Computed values

Task: estimate the r2SCAN+rVV10 result for MoO2Cl2 adsorbed on a full inhibitor layer of benzotriazole (bound by benzotriazole → C6H5N3*; 2.0 per nm²), less one molecule per cell, on clean (110) facet of Mo (surface cell area 1.54 nm²).
Answer: closest approach of the molecule's O to any surface Mo atom 2.10 angstrom, min. d(Mo···Mo) between adsorbate and surface 2.63 angstrom, z-position of the precursor Mo relative to the top heavy atom of the undisturbed layer -0.2 angstrom and net Bader charge of the adsorbed molecule -1.85 e